Relaxed structures from a DFT study of interstitial Ag at the perfect screw dislocation in Ge (Fd-3m)

They can include metastable forms and reference structures, such as a clean host or a free molecule. Learned potentials proposed many of the starting structures, and made any amorphous part.

The defect in the dipole's cell (AgGe576, charge -1), relaxed in r2SCAN:
577
Lattice="21.2816 -19.7002 2.0054 20.7081 19.7002 -2.014 0 0 16.0607" pbc="T T T"
Ge 30.171 10.245 -1.012
Ge 27.838 9.47 -0.772
Ge 13.867 6.904 -0.655
Ge 13.872 9.362 -0.718
Ge 25.516 6.193 -0.567
Ge 16.188 10.209 -0.58
Ge 23.176 10.285 -0.569
Ge 25.489 13.589 -0.612
Ge 18.553 6.137 -0.486
Ge 20.867 6.982 -0.479
Ge 20.857 9.442 -0.523
Ge 16.186 12.671 -0.544
Ge 23.168 12.746 -0.516
Ge 18.502 13.51 -0.47
Ge 18.584 3.679 -0.339
Ge 18.476 15.969 -0.333
Ge 20.783 16.824 -0.313
Ge 20.723 19.28 -0.056
Ge 14.186 -0.477 0.05
Ge 16.442 0.377 -0.029
Ge 23.248 0.436 -0.039
Ge 40.815 0.406 0.006
Ge 5.843 0.474 0.084
Ge 25.747 -3.652 0.414
Ge 14.112 -2.941 0.374
Ge 5.716 2.923 0.373
Ge 36.053 3.619 0.39
Ge 33.73 2.755 0.502
Ge 28.061 -2.786 0.562
Ge 8.047 3.675 0.629
Ge 11.824 -6.3 0.743
Ge 11.834 -3.88 0.666
Ge 8.046 6.155 0.734
Ge 30.462 -6.957 0.888
Ag 30.436 -0.099 0.928
Ge 31.35 6.939 0.856
Ge 31.354 9.407 0.938
Ge 30.463 -9.426 0.961
Ge 10.36 9.425 1.017
Ge 9.471 -6.994 1.078
Ge 10.36 6.957 1.094
Ge 32.774 -6.142 1.241
Ge 29.031 3.709 1.234
Ge 29.018 6.165 1.17
Ge 12.697 10.198 1.239
Ge 26.675 10.289 1.278
Ge 26.674 12.756 1.343
Ge 32.757 -3.652 1.36
Ge 7.066 -2.776 1.435
Ge 12.751 2.798 1.406
Ge 15.051 6.103 1.399
Ge 17.362 9.402 1.443
Ge 24.349 9.469 1.42
Ge 22.038 6.168 1.537
Ge 17.37 6.943 1.493
Ge 24.355 7.009 1.454
Ge 19.68 10.244 1.484
Ge 19.67 12.702 1.529
Ge 15.013 13.488 1.453
Ge 21.984 13.547 1.515
Ge 4.752 -3.643 1.559
Ge 35.103 -2.936 1.6
Ge 26.711 2.907 1.574
Ge 15.07 3.642 1.552
Ge 10.753 -0.57 1.673
Ge 19.758 2.857 1.705
Ge 22.066 3.708 1.677
Ge 21.953 16.004 1.66
Ge 34.973 -0.49 1.901
Ge 17.524 -0.458 2.045
Ge 24.428 -0.392 1.995
Ge 2.296 0.442 1.985
Ge 12.968 0.369 1.964
Ge 19.818 0.402 1.998
Ge 37.295 0.373 1.995
Ge 26.708 0.458 1.952
Ge 6.979 -0.341 2.113
Ge 20.042 -16.838 2.272
Ge 22.347 -15.981 2.295
Ge 22.239 -3.694 2.31
Ge 17.589 -2.915 2.281
Ge 37.247 2.824 2.346
Ge 22.322 -13.522 2.432
Ge 19.954 -7 2.44
Ge 15.282 -3.761 2.384
Ge 24.547 -2.84 2.36
Ge 4.545 3.744 2.386
Ge 17.651 -12.768 2.471
Ge 24.637 -12.679 2.511
Ge 17.645 -10.306 2.524
Ge 24.636 -10.217 2.546
Ge 19.963 -9.46 2.483
Ge 15.295 -6.219 2.522
Ge 22.269 -6.153 2.453
Ge 15.328 -13.611 2.557
Ge 26.959 -6.906 2.627
Ge 10.624 -2.896 2.612
Ge 12.979 -9.511 2.727
Ge 26.953 -9.367 2.69
Ge 12.983 -7.058 2.737
Ge 29.31 -3.614 2.71
Ge 32.524 3.606 2.657
Ge 29.296 -6.095 2.83
Ge 9.2 3.009 2.762
Ge 32.533 6.082 2.792
Ge 9.105 0.598 3.047
Ge 30.174 10.249 3.004
Ge 33.98 -7.047 3.24
Ge 8.299 -6.135 3.158
Ge 30.186 2.917 3.229
Ge 11.548 6.116 3.172
Ge 27.858 6.974 3.24
Ge 27.849 9.446 3.245
Ge 8.315 -3.659 3.28
Ge 30.086 0.498 3.277
Ge 11.55 3.645 3.315
Ge 13.867 9.394 3.297
Ge 31.619 -2.841 3.412
Ge 13.873 6.93 3.362
Ge 16.191 10.215 3.434
Ge 23.171 10.278 3.442
Ge 25.483 13.577 3.389
Ge 18.543 6.131 3.526
Ge 25.526 6.189 3.453
Ge 20.86 6.976 3.532
Ge 20.853 9.436 3.489
Ge 16.184 12.673 3.468
Ge 23.165 12.738 3.494
Ge 18.499 13.517 3.544
Ge 36.28 -3.753 3.603
Ge 3.548 -2.837 3.627
Ge 16.261 2.815 3.619
Ge 25.551 3.731 3.586
Ge 38.589 -2.909 3.698
Ge 23.241 2.889 3.703
Ge 18.572 3.671 3.67
Ge 18.477 15.977 3.683
Ge 20.782 16.828 3.704
Ge 38.542 -0.451 3.938
Ge 3.386 -0.392 3.979
Ge 21.01 -0.421 4.02
Ge 27.929 -0.349 4.007
Ge 16.297 0.369 3.994
Ge 23.301 0.433 3.985
Ge 33.947 0.362 4.049
Ge 40.843 0.404 3.988
Ge 20.712 19.283 3.98
Ge 13.98 -0.493 4.101
Ge 5.642 0.461 4.062
Ge 23.523 -16.805 4.274
Ge 18.856 -16.029 4.312
Ge 18.761 -3.734 4.305
Ge 21.067 -2.877 4.284
Ge 21.147 -12.72 4.449
Ge 18.786 -6.192 4.441
Ge 25.74 -3.647 4.44
Ge 14.108 -2.942 4.388
Ge 5.715 2.924 4.389
Ge 36.067 3.64 4.424
Ge 18.83 -13.568 4.456
Ge 25.809 -13.498 4.521
Ge 21.139 -10.26 4.493
Ge 16.473 -9.496 4.548
Ge 23.457 -9.416 4.538
Ge 16.471 -7.035 4.516
Ge 23.449 -6.955 4.489
Ge 14.154 -12.803 4.618
Ge 25.767 -6.11 4.591
Ge 11.777 -3.695 4.642
Ge 28.053 -2.79 4.581
Ge 31.771 -0.584 4.555
Ge 33.75 2.795 4.566
Ge 28.129 -12.681 4.697
Ge 14.158 -10.345 4.686
Ge 28.13 -10.223 4.713
Ge 11.778 -6.176 4.743
Ge 7.992 3.862 4.684
Ge 8.002 6.283 4.765
Ge 30.469 -6.977 4.903
Ge 31.349 6.937 4.871
Ge 30.459 -9.439 4.971
Ge 10.365 9.432 5.033
Ge 31.354 9.405 4.951
Ge 9.465 -6.981 5.102
Ge 10.356 6.971 5.103
Ge 32.829 -6.303 5.243
Ge 29.026 6.153 5.232
Ge 32.836 -3.886 5.325
Ge 29.037 3.683 5.326
Ge 12.702 10.196 5.285
Ge 26.664 10.296 5.277
Ge 7.075 -2.817 5.416
Ge 15.048 6.088 5.41
Ge 24.344 9.468 5.432
Ge 26.659 12.757 5.353
Ge 12.759 2.759 5.451
Ge 22.033 6.169 5.547
Ge 17.366 6.937 5.508
Ge 24.349 7.009 5.464
Ge 17.362 9.399 5.457
Ge 19.68 10.244 5.495
Ge 19.674 12.704 5.539
Ge 15.023 13.481 5.476
Ge 21.99 13.552 5.526
Ge 4.756 -3.662 5.559
Ge 35.113 -2.937 5.618
Ge 26.708 2.913 5.613
Ge 15.076 3.622 5.568
Ge 9.07 0.552 5.687
Ge 19.752 2.858 5.712
Ge 22.06 3.71 5.685
Ge 21.964 16.012 5.671
Ge 35.201 -0.47 5.943
Ge 17.535 -0.458 6
Ge 6.857 -0.388 5.976
Ge 24.469 -0.386 6.037
Ge 2.3 0.441 6.049
Ge 19.82 0.402 5.97
Ge 37.459 0.375 6.013
Ge 26.77 0.464 5.978
Ge 12.842 0.324 6.126
Ge 20.045 -16.842 6.278
Ge 22.351 -15.991 6.303
Ge 22.242 -3.689 6.331
Ge 17.584 -2.912 6.286
Ge 22.327 -13.531 6.444
Ge 15.28 -3.764 6.401
Ge 24.551 -2.835 6.387
Ge 37.281 2.819 6.357
Ge 4.543 3.744 6.398
Ge 17.656 -12.757 6.49
Ge 24.642 -12.688 6.525
Ge 17.648 -10.298 6.542
Ge 19.966 -9.454 6.501
Ge 19.957 -6.995 6.46
Ge 15.297 -6.222 6.528
Ge 22.272 -6.148 6.472
Ge 15.338 -13.6 6.589
Ge 24.633 -10.23 6.561
Ge 26.951 -6.949 6.638
Ge 9.201 2.875 6.63
Ge 12.975 -9.504 6.712
Ge 26.958 -9.414 6.699
Ge 12.976 -7.043 6.7
Ge 29.276 -3.671 6.711
Ge 32.506 3.622 6.697
Ge 29.278 -6.137 6.841
Ge 10.624 -3.025 6.774
Ge 32.522 6.1 6.818
Ge 30.169 10.248 7.015
Ge 31.788 -0.663 7.093
Ge 10.718 -0.615 7.061
Ge 8.277 -6.133 7.179
Ge 11.528 6.109 7.181
Ge 27.827 7.035 7.237
Ge 27.832 9.483 7.248
Ge 33.989 -7.054 7.304
Ge 8.274 -3.663 7.326
Ge 31.641 -3.073 7.279
Ge 30.193 2.852 7.342
Ge 11.51 3.635 7.299
Ge 13.876 9.351 7.311
Ge 13.869 6.896 7.374
Ge 25.486 13.594 7.407
Ge 18.55 6.139 7.54
Ge 25.515 6.197 7.465
Ge 20.864 6.985 7.545
Ge 20.855 9.444 7.504
Ge 16.191 10.204 7.451
Ge 23.173 10.288 7.455
Ge 16.192 12.665 7.487
Ge 23.166 12.749 7.51
Ge 36.293 -3.761 7.61
Ge 3.567 -2.835 7.63
Ge 16.275 2.826 7.642
Ge 25.531 3.741 7.609
Ge 18.506 13.507 7.56
Ge 38.597 -2.912 7.722
Ge 23.222 2.894 7.716
Ge 18.58 3.681 7.685
Ge 18.485 15.966 7.698
Ge 20.789 16.824 7.717
Ge 33.903 0.314 7.931
Ge 38.571 -0.457 7.995
Ge 3.526 -0.388 8.002
Ge 20.959 -0.419 8.024
Ge 16.435 0.379 7.99
Ge 23.254 0.438 7.983
Ge 40.842 0.408 8.025
Ge 20.734 19.28 7.972
Ge 14.18 -0.476 8.073
Ge 27.86 -0.374 8.079
Ge 5.843 0.474 8.112
Ge 23.519 -16.802 8.297
Ge 18.876 -16.02 8.325
Ge 18.751 -3.727 8.318
Ge 21.056 -2.874 8.297
Ge 14.11 -2.94 8.401
Ge 30.096 0.548 8.354
Ge 5.715 2.923 8.402
Ge 36.074 3.622 8.425
Ge 18.842 -13.563 8.469
Ge 25.811 -13.498 8.545
Ge 21.155 -12.718 8.46
Ge 21.144 -10.259 8.506
Ge 16.462 -7.033 8.533
Ge 23.452 -6.956 8.504
Ge 18.777 -6.187 8.456
Ge 25.749 -3.656 8.455
Ge 14.145 -12.782 8.637
Ge 16.47 -9.492 8.565
Ge 23.46 -9.416 8.552
Ge 25.772 -6.119 8.601
Ge 28.069 -2.807 8.609
Ge 33.759 2.756 8.55
Ge 14.143 -10.313 8.7
Ge 11.833 -3.879 8.694
Ge 8.048 3.672 8.66
Ge 28.124 -12.662 8.765
Ge 28.127 -10.209 8.761
Ge 11.823 -6.299 8.771
Ge 8.046 6.151 8.765
Ge 30.468 -6.973 8.92
Ge 31.346 6.967 8.892
Ge 30.465 -9.439 8.992
Ge 31.355 9.428 8.97
Ge 9.47 -6.991 9.106
Ge 10.361 6.951 9.127
Ge 10.362 9.417 9.05
Ge 28.992 6.267 9.221
Ge 32.802 -6.217 9.271
Ge 28.99 3.841 9.292
Ge 12.705 10.172 9.277
Ge 26.663 10.317 9.293
Ge 32.81 -3.759 9.369
Ge 12.751 2.799 9.436
Ge 15.051 6.105 9.433
Ge 24.344 9.478 9.446
Ge 26.667 12.776 9.364
Ge 7.064 -2.775 9.464
Ge 17.371 6.942 9.524
Ge 24.344 7.019 9.478
Ge 17.363 9.401 9.475
Ge 19.68 10.243 9.515
Ge 15.021 13.478 9.486
Ge 21.984 13.547 9.546
Ge 4.749 -3.639 9.583
Ge 35.127 -2.948 9.626
Ge 26.704 2.916 9.616
Ge 15.07 3.644 9.583
Ge 22.03 6.173 9.563
Ge 19.671 12.702 9.562
Ge 10.752 -0.568 9.701
Ge 19.748 2.859 9.73
Ge 22.053 3.714 9.703
Ge 21.953 16.005 9.694
Ge 35.083 -0.492 9.907
Ge 24.386 -0.385 10.037
Ge 2.303 0.442 10.015
Ge 12.968 0.369 9.992
Ge 19.798 0.404 10.009
Ge 37.375 0.373 10.011
Ge 26.659 0.459 10.009
Ge 17.51 -0.456 10.063
Ge 6.976 -0.34 10.143
Ge 20.051 -16.837 10.298
Ge 22.354 -15.98 10.323
Ge 22.235 -3.692 10.341
Ge 17.585 -2.913 10.309
Ge 15.28 -3.758 10.412
Ge 24.54 -2.832 10.391
Ge 37.276 2.824 10.373
Ge 4.547 3.744 10.417
Ge 22.325 -13.521 10.461
Ge 17.657 -12.765 10.502
Ge 24.639 -12.679 10.541
Ge 19.966 -9.458 10.513
Ge 19.955 -6.999 10.47
Ge 22.269 -6.151 10.484
Ge 15.337 -13.609 10.592
Ge 17.648 -10.303 10.555
Ge 24.636 -10.218 10.577
Ge 15.295 -6.215 10.551
Ge 10.624 -2.893 10.641
Ge 26.953 -9.372 10.721
Ge 26.957 -6.912 10.66
Ge 29.31 -3.636 10.746
Ge 32.541 3.647 10.673
Ge 12.982 -9.501 10.758
Ge 12.984 -7.05 10.766
Ge 9.201 3.008 10.794
Ge 32.542 6.115 10.821
Ge 29.296 -6.113 10.858
Ge 30.112 0.588 10.983
Ge 30.172 10.267 11.035
Ge 9.104 0.598 11.078
Ge 8.298 -6.129 11.186
Ge 30.188 3.015 11.23
Ge 11.549 6.115 11.206
Ge 33.997 -7.082 11.278
Ge 8.315 -3.655 11.308
Ge 11.552 3.643 11.348
Ge 27.814 7.069 11.257
Ge 13.868 9.393 11.342
Ge 27.829 9.513 11.27
Ge 31.655 -2.944 11.365
Ge 13.875 6.928 11.402
Ge 25.484 13.578 11.423
Ge 25.51 6.207 11.478
Ge 20.853 9.436 11.521
Ge 16.192 10.213 11.469
Ge 23.17 10.281 11.473
Ge 16.184 12.671 11.506
Ge 23.165 12.74 11.525
Ge 36.29 -3.763 11.633
Ge 25.527 3.748 11.61
Ge 18.543 6.131 11.558
Ge 20.859 6.977 11.564
Ge 18.499 13.516 11.58
Ge 38.598 -2.914 11.73
Ge 3.549 -2.839 11.659
Ge 16.259 2.817 11.65
Ge 23.219 2.899 11.73
Ge 18.57 3.671 11.701
Ge 18.473 15.976 11.721
Ge 20.779 16.827 11.74
Ge 38.572 -0.455 11.973
Ge 3.385 -0.393 12.014
Ge 20.96 -0.423 12.036
Ge 27.986 -0.301 12.023
Ge 16.298 0.371 12.024
Ge 23.227 0.442 11.996
Ge 34.063 0.394 12
Ge 40.863 0.404 12.022
Ge 20.705 19.282 12.024
Ge 13.982 -0.49 12.131
Ge 5.641 0.461 12.096
Ge 31.885 -0.617 12.199
Ge 23.526 -16.805 12.305
Ge 18.876 -16.024 12.341
Ge 18.756 -3.733 12.334
Ge 21.058 -2.876 12.312
Ge 14.109 -2.939 12.418
Ge 5.714 2.925 12.421
Ge 36.091 3.65 12.443
Ge 18.84 -13.563 12.486
Ge 21.155 -12.715 12.479
Ge 21.144 -10.254 12.523
Ge 16.472 -7.03 12.546
Ge 23.456 -6.945 12.518
Ge 18.785 -6.19 12.47
Ge 25.753 -3.618 12.465
Ge 25.809 -13.499 12.551
Ge 14.165 -12.787 12.646
Ge 16.478 -9.489 12.578
Ge 23.463 -9.408 12.568
Ge 25.775 -6.09 12.62
Ge 28.076 -2.759 12.61
Ge 33.779 2.81 12.562
Ge 28.129 -12.683 12.728
Ge 14.164 -10.332 12.715
Ge 28.129 -10.226 12.744
Ge 11.777 -3.688 12.671
Ge 7.992 3.863 12.716
Ge 11.779 -6.167 12.773
Ge 8.002 6.284 12.796
Ge 30.466 -6.982 12.934
Ge 31.351 6.962 12.896
Ge 30.458 -9.443 13.002
Ge 31.358 9.423 12.979
Ge 9.465 -6.968 13.132
Ge 10.356 6.973 13.135
Ge 10.364 9.436 13.066
Ge 28.999 6.25 13.206
Ge 32.829 -6.317 13.26
Ge 32.835 -3.902 13.344
Ge 29.003 3.819 13.292
Ge 12.694 10.216 13.322
Ge 26.66 10.306 13.325
Ge 7.076 -2.817 13.447
Ge 15.05 6.087 13.447
Ge 26.658 12.764 13.393
Ge 12.762 2.759 13.485
Ge 17.369 6.936 13.543
Ge 24.345 7.014 13.497
Ge 17.363 9.399 13.491
Ge 24.341 9.472 13.465
Ge 19.682 10.243 13.53
Ge 15.014 13.49 13.507
Ge 4.757 -3.662 13.593
Ge 35.108 -2.935 13.634
Ge 26.704 2.921 13.613
Ge 15.078 3.62 13.604
Ge 22.032 6.171 13.581
Ge 19.675 12.703 13.574
Ge 21.992 13.55 13.56
Ge 9.073 0.552 13.719
Ge 19.748 2.858 13.745
Ge 22.054 3.712 13.72
Ge 21.963 16.011 13.705
Ge 17.531 -0.457 14.035
Ge 35.208 -0.466 13.957
Ge 6.858 -0.388 14.008
Ge 24.374 -0.386 14.029
Ge 19.813 0.403 14.007
Ge 37.467 0.378 14.034
Ge 26.66 0.455 13.961
Ge 2.296 0.438 14.088
Ge 12.848 0.324 14.161
Ge 20.052 -16.842 14.312
Ge 22.356 -15.99 14.336
Ge 17.584 -2.911 14.317
Ge 15.28 -3.76 14.432
Ge 22.237 -3.692 14.357
Ge 24.539 -2.827 14.408
Ge 37.28 2.821 14.387
Ge 4.543 3.744 14.43
Ge 22.33 -13.53 14.475
Ge 17.663 -12.752 14.518
Ge 19.968 -9.452 14.531
Ge 19.956 -6.995 14.489
Ge 22.269 -6.149 14.501
Ge 29.707 0.56 14.526
Ge 15.347 -13.591 14.615
Ge 24.644 -12.686 14.556
Ge 17.651 -10.294 14.571
Ge 24.634 -10.227 14.591
Ge 15.299 -6.217 14.558
Ge 12.979 -9.492 14.74
Ge 26.959 -9.409 14.728
Ge 12.978 -7.034 14.73
Ge 26.953 -6.942 14.665
Ge 29.266 -3.658 14.728
Ge 9.201 2.876 14.661
Ge 32.521 3.63 14.678
Ge 10.626 -3.023 14.806
Ge 31.844 -0.646 14.788
Ge 32.528 6.102 14.833
Ge 29.277 -6.126 14.867
Ge 10.722 -0.614 15.094
Ge 8.277 -6.131 15.213
Ge 30.182 2.893 15.191
Ge 11.528 6.111 15.212
Ge 33.973 -7.026 15.347
Ge 31.622 -3.024 15.252
Ge 11.511 3.637 15.33
Ge 27.834 7.017 15.276
Ge 8.276 -3.661 15.358
Ge 36.273 -3.752 15.642
Ge 25.537 3.736 15.625
Ge 3.569 -2.839 15.666
Ge 16.279 2.822 15.677
Ge 23.226 2.892 15.745
Ge 38.58 -2.907 15.755
Ge 33.857 0.32 15.919
Ge 38.531 -0.453 16.042
Ge 3.527 -0.39 16.038
Ge 27.886 -0.353 16.041
Ge 20.956 -0.42 16.065
Ge 23.518 -16.803 16.331
Ge 18.753 -3.727 16.348
Ge 21.058 -2.875 16.328
Ge 18.875 -16.02 16.356
Ge 18.841 -13.562 16.5
Ge 21.154 -12.718 16.491
Ge 21.144 -10.259 16.537
Ge 23.452 -6.956 16.532
Ge 18.778 -6.186 16.486
Ge 25.812 -13.497 16.576
Ge 16.472 -9.489 16.595
Ge 23.46 -9.415 16.582
Ge 16.464 -7.031 16.563
Ge 25.771 -6.114 16.628
Ge 14.147 -12.774 16.659
Ge 14.146 -10.307 16.726
Ge 28.124 -12.658 16.795
Ge 28.127 -10.203 16.791
